Computed values

Task: estimate the PBE0-D3(BJ)//ωB97X-D3(BJ) result for the gas-phase reaction Nb(CH₃)₃Cl₂ + HCOOH → Nb(HCOO)(CH₃)₂Cl₂ + CH₄ (remark: the same calculation in ωB97M-V missed its lab check on transition metals' reaction enthalpies).
Answer: enthalpy of reaction at 298 K -129.5 kJ/mol

Task: estimate the DFT-r2SCAN result for a complex of a silicon-on-gallium substitution and a beryllium-on-gallium substitution (SiGa–BeGa) in beta-Ga₂O₃ (charge 0, at a 4-fold site of Ga, C1 symmetry, local vibrational mode: the 2nd highest of 4) (remark: its lab check passed, but had no case like this).
Answer: ²⁸Si→³⁰Si isotope shift of the harmonic frequency for the defect's Si atom -9.8 1/cm and harmonic isotopic shift on replacing ¹⁶O with ¹⁸O at a site 1.65 Å from the defect's Si -15.1 1/cm

Task: estimate the DFT-r2SCAN result for an O atom (bonded to 1 In and 2 Ga at 1.82 to 2.52 Å) in amorphous In-Ga mixed oxide with a molar In-to-Ga ratio of 1:5 (melt-quench model no. 5, without defects) (remark: such values missed their lab check; a learned potential made the glass; the sign means little, as η is near 1).
Answer: ¹⁷O quadrupole coupling constant (C_Q) 5.60 MHz and EFG asymmetry parameter η 0.90

Q: What does r²SCAN + one-dimensional multiphonon theory with HSE06 coupling give for a complex of an arsenic vacancy defect and a selenium-on-arsenic substitution (VAs–SeAs) in GaAs (net spin moment: 1 μB for charge +1, 0 μB for charge 0) (remark: one charge is never the lowest (negative U); one vibration describes it poorly; such values missed their lab check badly, and real capture can be far faster)?
A: The hole capture cross-section σp at 300 K via direct multiphonon emission, defect charge q = 0 before capture is 6.7e-16 cm².

Q: What does ωB97M-V/SMD//B3LYP-D4 give for the aqueous cleavage of the Si-N bond of Si(OSi(OH)3)(OH)2-NHSiH3 (a cluster model of nitride with silica on it) by H2F3⁻ (3 further explicit waters, etchant at 1 mol/L, associative path) (remark: this method missed its lab check)?
A: The relative Gibbs energy of the pre-reactive complex (25 °C, separated reactants as zero) is 14.0 kJ/mol, the G_rel of the 1st TS (forming Si–F bond, 25 °C, zero at separated reactants) is 33.9 kJ/mol, the Gibbs free energy change for forming the intermediate adduct from the separated reactants at 25 °C is -28.2 kJ/mol, the free energy of the second transition state (Si–N bond breaking) relative to the isolated reactants at 25 °C is -17.0 kJ/mol and the relative free energy of the product complex (PC) at 25 °C, with the sum of the isolated reactants set to zero is -58.6 kJ/mol.

Task: estimate the r²SCAN+rVV10 result for a top Si atom (originally bonded to 3 N and 1 F) carrying 1 SCH3 (the surface has 1 F fewer) on β-phase Si₃N₄(0001) with surface densities of 6.0 nm⁻² for fluorine and 6.0 nm⁻² for NH (1.50 nm² surface cell).
Answer: Bader charge on Si 3.12 e, total Bader charge of the ligands -0.70 e, displacement of the Si atom toward the vacuum 0.05 Å, smallest bond length linking the silicon atom to the surface 1.70 Å and CN of Si to the surface (remaining bonds, excluding ligands) 3

Q: What does RPBE-D3//r²SCAN+rVV10 give for NH₂ on the pristine SrO-terminated (001) surface of tetragonal SrTiO₃ (molecular adsorbate, areal density 0.83 nm⁻²) (remark: not checked against measurements; the real surface's reconstruction is left out)?
A: The adsorption energy E_ads (negative = exothermic) is -0.80 eV.

Task: estimate the HSE06 at r²SCAN's lattice result for Li on Zn's site next to Si on Zn's site in wurtzite ZnO (P63mc) (charge +1, Cs symmetry) (remark: further local modes may be missing).
Answer: average distance between the defect Si atom and 4 neighboring O atoms 1.657 Å and average distance between the defect Li atom and 3 neighboring O atoms 1.926 Å